Calculations on BiAuCa₂ [Fm-3m] with LDA (remark: doubtful: it includes the strain energy of another functional's geometry) yield a formation energy of -0.9 eV/atom.

With HSEsol, we obtain for a (110)-oriented Nb₃Ta₂Zr surface [P4/mmm] (7.0 Å thick) a theoretical band gap of 0.0 eV.

With GGA-PBEsol, we obtain for ordered PbSe₀.₁₂₅S₀.₆₂₅Te₀.₂₅ [Fmm2] a formation energy of -0.5 eV/atom.

With mBEEF, we obtain for a (100)-oriented AlGaNAs surface [Pmn2₁] (6.9 Å thick) an electron affinity of 3.8 eV.

Calculations on a 2D sheet of CoTaTe₂ [P2₁/c] (thickness 1 layer) with BEEF-vdW yield a density of states within about 0.2 eV of the Fermi level of 0.534 states/eV per atom.

With r2SCAN+D3(BJ), we obtain for the (100) surface of Zn2SnGeAs4 [I-4] (8.6 Å film) an electron affinity of 4.8 eV.

Calculations on Bi substituting for Sn in SnSi2Ge3 [P21] (1 in 4) with MS-PBEl (remark: doubtful: it includes the strain energy of another functional's geometry) yield a substitution energy of 1.0 eV.

Calculations on a neutral tungsten-on-copper antisite defect in CuPt₂W [P4/mmm] (cell size N_atoms = 32) with r²SCAN yield a density of states within about 0.4 eV of the Fermi level of 0.513 states/eV per atom.

With GGA-PBEsol, we obtain for a (110)-oriented CuPd₂Fe surface [P4/mmm] (3.8 Å thick) a theoretical band gap of 0.0 eV.

With GGA-PBEsol, we obtain for a neutral arsenic-on-indium antisite defect (site 3 of 6) in AlIn₆As₆Sb [R3m] (relative to the pure elements, supercell of 42 atoms) (remark: doubtful: it relaxed to a cell whose proportions differ from the given one's by over 8%) a formation energy of 1.0 eV.

With HSE12s, we obtain for the (001) surface of MnPt3Cu [Cmcm] (7.7 Å film) (remark: not the ground state; doubtful: it includes the strain energy of another functional's geometry) a surface energy of 1.8 J/m2.

Calculations on a molybdenum dopant on a titanium site (14-fold site) in Sn₇Ti₁₀ [P-31m] (1 out of 20) with HSE yield a substitution energy of 0.6 eV.

With r2SCAN+D3(BJ), we obtain for a 2D sheet of BiTi [P4/nmm] (N = 3 layers) a cleavage energy of 0.6 J/m2.

Calculations on a neutral In vacancy in Li2In2STe3 [C2] (32-atom cell) with r²SCAN yield a theoretical widest gap near the Fermi level of 0.708 eV and a theoretical gap between filled and empty levels of 0.708 eV.

Calculations on ZrTiCrN₃ [I4mm] with HSE yield a density of states within about 0.4 eV of the Fermi level of 0.263 states/eV per atom, a spin polarisation near the Fermi level of -7.24 % and a largest spin moment on one atom of 2.827 μB.

With PET-OMat-S (machine-learned potential), we obtain for Mo₄W₈V [R-3m] a formation energy of 0.0 eV/atom.